[SevenNet-0+D3(BJ) (machine-learned potential)] CuNbO3 (R-3c, No. 167): C44 = 64.54 GPa, maximum phonon frequency at Γ (simulation cell) = 806.8 cm^-1, Hill-averaged Poisson ratio = 0.387, longitudinal sound velocity vl (polycrystalline) = 6.793 km s⁻¹, S-wave velocity of the polycrystalline material = 2.922 km s⁻¹, Debye temperature from elastic constants = 438.8 K
[MACE-MPA-0 (machine-learned potential)] Ni2CuAl3 (P4mm): C44 = 100.1 GPa, Hill-averaged Poisson ratio = 0.386
[DFT (PBE)] rock-salt YTe (Fm-3m, No. 225): C44 = 7.26 GPa
[PET-MAD-S 1.6 (machine-learned potential)] GaAlBP3 (P3m1): C44 = 54.38 GPa
[MACE-MPA-0 (machine-learned potential)] NaSrGa6 (P4/mmm, No. 123): C44 = 24.55 GPa, Hill-averaged Poisson ratio = 0.277, longitudinal sound velocity vl (polycrystalline) = 3.405 km s⁻¹, S-wave velocity of the polycrystalline material = 1.893 km s⁻¹, Debye temperature from elastic constants = 225.4 K
[Stillinger-Weber (force field)] CdZn4S5 (I-4m2, No. 119): C44 = 25.30 GPa, Hill-averaged Poisson ratio = 0.344, longitudinal sound velocity vl (polycrystalline) = 5.067 km s⁻¹, S-wave velocity of the polycrystalline material = 2.471 km s⁻¹, Debye temperature from elastic constants = 301.0 K
[MACE-MPA-0 (machine-learned potential)] Cu2AlGaO4 (P-3m1, No. 164): C44 = 35.17 GPa, Hill-averaged Poisson ratio = 0.314, longitudinal sound velocity vl (polycrystalline) = 6.562 km s⁻¹, S-wave velocity of the polycrystalline material = 3.418 km s⁻¹, Debye temperature from elastic constants = 514.1 K
[PBEsol+SOC] Mo (Im-3m): C44 = 110.1 GPa; vs experiment: C44 110 GPa (bcc, single crystal, 298 K)
[PET-OMAD-S (machine-learned potential)] Ba2InTaO6 (P4/mmm, No. 123): C44 = 71.43 GPa
[DFT (PBE)] MgZnS2 (P4/mmm), on the lattice of MgZnSe2: C44 = 43.38 GPa, Hill-averaged Poisson ratio = 0.237, longitudinal sound velocity vl (polycrystalline) = 4.687 km s⁻¹, S-wave velocity of the polycrystalline material = 2.753 km s⁻¹, Debye temperature from elastic constants = 333.8 K
[PET-OMat-S (machine-learned potential)] Ni2AlFe (P4/mmm, No. 123): C44 = 126.1 GPa, Hill-averaged Poisson ratio = 0.303, longitudinal sound velocity vl (polycrystalline) = 6.080 km s⁻¹, S-wave velocity of the polycrystalline material = 3.234 km s⁻¹, Debye temperature from elastic constants = 474.0 K
[PET-OMat-S (machine-learned potential)] Sc2InY2N5 (R-3m, No. 166): C44 = 97.31 GPa, Hill-averaged Poisson ratio = 0.235, longitudinal sound velocity vl (polycrystalline) = 7.389 km s⁻¹, S-wave velocity of the polycrystalline material = 4.348 km s⁻¹, Debye temperature from elastic constants = 608.8 K
[SevenNet-0 (machine-learned potential)] Mg4Se3Te (P3m1, No. 156): C44 = 13.59 GPa, Hill-averaged Poisson ratio = 0.331, longitudinal sound velocity vl (polycrystalline) = 4.303 km s⁻¹, S-wave velocity of the polycrystalline material = 2.164 km s⁻¹, Debye temperature from elastic constants = 236.0 K
[PET-OMAD-S (machine-learned potential)] Y2GaAl2N5 (R3m, No. 160): C44 = 21.22 GPa, Hill-averaged Poisson ratio = 0.353, longitudinal sound velocity vl (polycrystalline) = 6.663 km s⁻¹, S-wave velocity of the polycrystalline material = 3.174 km s⁻¹, Debye temperature from elastic constants = 446.4 K
[PET-OMAD-S (machine-learned potential)] ScAl4GaN6 (P3m1, No. 156): C44 = 71.16 GPa
[PET-OMat-S (machine-learned potential)] SiSn (P-6m2, No. 187): C44 = 28.93 GPa, Hill-averaged Poisson ratio = 0.230, empirically predicted hardness HV = 5.230 GPa, longitudinal sound velocity vl (polycrystalline) = 4.756 km s⁻¹, S-wave velocity of the polycrystalline material = 2.817 km s⁻¹, Debye temperature from elastic constants = 306.2 K